Calculated properties

Formula & Symmetry & Theory & Result \\
\hline
SrPb2Sn & P4/mmm & r2SCAN & volume per atom 30.4 A^3/atom \\
Hg$_3$Ge$_3$Si$_5$O$_{17}$ & C2 & HSE06 & calculated band gap E$_g$ 1.95 eV \\